Q: What does r2SCAN meta-GGA give for Mg2GaTaN4 (Pmn21)?
A: The volume is 12.6 Å³/atom.